formula & space group & case & theory & result \\
\hline
Ir$_6$Zn$_3$ZrAl$_2$ & Immm & -0.75% (100) biaxial strain & optB88-vdW & density of electronic states g(E) within roughly 0.4 eV on either side of the Fermi level 0.238 states/eV per atom \\
Ta$_2$VFeCo$_2$ & C2/m & - & PBEsol & density of electronic states g(E) within roughly 0.4 eV on either side of the Fermi level 1.139 states/eV per atom; Hill-averaged shear modulus G$_H$ 124.5 GPa; isotropic Young's modulus in the Voigt–Reuss–Hill (VRH) scheme 322.5 GPa; Γ-point frequency of the computational cell's topmost phonon branch 343.8 cm^-1; energy relative to the composition-weighted average of Ta$_2$VFe$_3$ and Ta$_2$VCo$_3$ in their R$\bar{3}$m forms -2.189 meV per atom; ν$_{VRH}$ 0.295 \\
YScSeS & Pm & - & PBEsol & density of electronic states g(E) within roughly 0.4 eV on either side of the Fermi level 0.408 states/eV per atom; Hill-averaged shear modulus G$_H$ 56.88 GPa; isotropic Young's modulus in the Voigt–Reuss–Hill (VRH) scheme 142.2 GPa; Γ-point frequency of the computational cell's topmost phonon branch 341.9 cm^-1; energy relative to the composition-weighted average of YScSe$_2$ and YScS$_2$ in their R3m forms 5.740 meV per atom; ν$_{VRH}$ 0.250 \\
In$_4$PTe$_3$ & Pm$\bar{3}$m & - & HSE06 & density of electronic states g(E) within roughly 0.4 eV on either side of the Fermi level 0.279 states/eV per atom \\